{"formula": "Ca2SiTe2Se2", "sg": "Cmmm", "xc": "PET-OMat-S (machine-learned potential)", "average volume per atom [A^3/atom]": 31.5}
{"formula": "Fe3PtNi2", "sg": "P4/mmm", "xc": "LDA", "net magnetic moment μ [μ_B/atom]": 1.63}
{"formula": "Zr4TiIn3", "sg": "I4/mmm", "case": "(100)-oriented surface, thickness t = 4.3 Å", "xc": "PBEsol", "WF [eV]": 3.83}
{"formula": "Ca5Zn2Al", "sg": "Fmmm", "xc": "r²SCAN", "a-axis length [Å]": 11.20, "lattice parameter b [Å]": 11.20, "unit-cell edge length c [Å]": 15.22}
{"formula": "PbFe2SnO6", "sg": "Pmn2_1", "xc": "HSE06", "remark": "not the ground state", "net magnetic moment μ [μ_B/atom]": 1.00}
{"formula": "SnSSe", "sg": "C2/c", "case": "2D sheet, 1 ML", "xc": "mBEEF", "CBM depth below vacuum [eV]": 5.25}
{"formula": "CsCuC2", "sg": "P4_2/mmc", "case": "neutral copper vacancy, 32 atoms per supercell", "xc": "r²SCAN+D3(BJ)-ATM", "remark": "doubtful: differences from other cells or methods may come from unequal k-meshes, smearings or other settings", "largest on-site spin moment [Bohr magnetons]": 0.147}
{"formula": "Pd3Te2", "sg": "Ibam", "case": "(010)-oriented surface, thickness t = 21.9 Å", "xc": "r²SCAN", "average nearest-neighbor distance ⟨dNN⟩ [Å]": 2.655, "slab thickness d between the centres of the outermost atoms [Å]": 19.75, "separation of the closest pair of atoms [Å]": 2.577}
{"formula": "Ti6Co5Ni3Zn2", "sg": "Pm", "xc": "PBEsol", "ΔHf [eV per atom]": -0.40}
{"formula": "MnPt3O8", "sg": "R-3m", "case": "2D sheet, 1 ML", "xc": "GAM", "remark": "not the ground state; doubtful: it includes the strain energy of another functional's geometry", "ΔHf [eV per atom]": -0.41}
{"formula": "NiPt7Sn8", "sg": "P-3m1", "xc": "BEEF-vdW", "remark": "doubtful: it includes the strain energy of another functional's geometry", "ΔHf [eV per atom]": -0.47}
{"formula": "4H-tin(IV) sulfide", "case": "bismuth dopant on a sulfur site (site 2 of 2), 1-in-16 replacement", "xc": "r²SCAN+D3(BJ)", "a-axis length [Å]": 3.672, "unit-cell edge length c [Å]": 12.22, "average distance from the dopant site to its 3 nearest neighbors [Å]": 2.977, "lattice volume change on a per-atom basis [%]": 3.230}
{"formula": "Y10Sn3Te3", "sg": "P-62m", "case": "neutral yttrium vacancy (next to 3 Sn, 3 Te and 2 Y), pure-element reservoirs, 32-atom supercell", "xc": "PBEsol", "defect formation enthalpy ΔHf [eV]": 1.19}
{"formula": "Ti2Ru", "sg": "I4/mmm", "case": "tantalum dopant on a titanium site, 1-in-18 replacement", "xc": "PET-OMAD-S (machine-learned potential)", "ΔE_sub [eV]": 0.14}
{"formula": "tetragonal yttrium disilicide", "case": "manganese dopant on an yttrium site, 1-in-10 replacement", "xc": "HSE06", "electronic density of states near the Fermi level (within about 0.4 eV) [states/eV per atom]": 0.353, "near-EF spin polarization [%]": -0.04, "cell spin magnetic moment [Bohr magnetons]": 4.417, "largest on-site spin moment [Bohr magnetons]": 4.384}
{"formula": "MoPd2", "sg": "Cmcm", "xc": "r²SCAN+rVV10", "electronic density of states near the Fermi level (within about 0.2 eV) [states/eV per atom]": 0.529}
{"formula": "CoPtNi2Si5", "sg": "P3m1", "case": "(11-20) surface, 7.5 Å film", "xc": "HSE06", "electronic density of states near the Fermi level (within about 0.2 eV) [states/eV per atom]": 0.284}
{"formula": "Pd7SnGe2", "sg": "I4/mmm", "xc": "r²SCAN", "average volume per atom [A^3/atom]": 16.2}
{"formula": "WSTe", "sg": "F-43m", "case": "(001)-oriented surface, thickness t = 10.2 Å", "xc": "v2-sregTM", "WF [eV]": 4.73}
{"formula": "TiFeIrGa", "sg": "F-43m", "xc": "r²SCAN", "a-axis length [Å]": 5.956}
{"formula": "Pb3SnSe4", "sg": "C2/m", "case": "(010)-oriented surface, thickness t = 8.6 Å", "xc": "HISS+SOC", "ionization potential (IP) [eV]": 5.03}
{"formula": "Hf2NbZr3GeSi2", "sg": "Amm2", "xc": "r²SCAN", "electronic density of states near the Fermi level (within about 0.4 eV) [states/eV per atom]": 0.406}
{"formula": "LaNi3Cu2", "sg": "P6/mmm", "case": "neutral copper vacancy, 36 atoms per supercell", "xc": "r²SCAN", "average outward relaxation of the first-neighbor shell around the defect [Å]": -0.012, "maximum host-atom displacement [Å]": 0.270}
{"formula": "CaAu2GaAl", "sg": "I-4m2", "case": "(100)-oriented surface, thickness t = 4.1 Å", "xc": "r²SCAN+SOC", "WF [eV]": 3.87}
{"formula": "TiNi4P2", "sg": "P42/mnm", "xc": "HSE06", "electronic density of states near the Fermi level (within about 0.4 eV) [states/eV per atom]": 0.537}
{"formula": "Au3Ge2", "sg": "P-1", "case": "(100)-oriented surface, thickness t = 19.5 Å", "xc": "PBEsol", "electronic density of states near the Fermi level (within about 0.2 eV) [states/eV per atom]": 0.346}
{"formula": "Sr3Al2Si2", "sg": "Immm", "case": "(010)-oriented surface, thickness t = 11.9 Å", "xc": "PBEsol", "WF [eV]": 3.35}
{"formula": "MoMn2Ga", "sg": "P4/mmm", "case": "(110) surface, 8.4 Å film", "xc": "PBEsol", "remark": "doubtful", "electronic density of states near the Fermi level (within about 0.2 eV) [states/eV per atom]": 0.741, "near-EF spin polarization [%]": -24.36, "largest on-site spin moment [Bohr magnetons]": 1.899}
{"formula": "YScSb", "sg": "P4/nmm", "case": "(100)-oriented surface, thickness t = 8.6 Å", "xc": "r²SCAN", "WF [eV]": 3.52}
{"formula": "RhTeBr", "case": "neutral tellurium vacancy in a sheet, 36 atoms per supercell", "xc": "HISS", "remark": "doubtful: the k-mesh, or the interpolation on it, may be too coarse", "ionization potential (IP) [eV]": 6.55}
{"formula": "Ba3Ti2S7", "sg": "I4/mmm", "case": "neutral titanium vacancy, 24 atoms per supercell", "xc": "WC", "calculated occupied-unoccupied gap [eV]": 0.000}
{"formula": "Mn2NiPd", "sg": "P4/mmm", "xc": "PBEsol", "E_mix (ref. MnPd and MnNi, both P4/mmm) [meV atom⁻¹]": 49.81}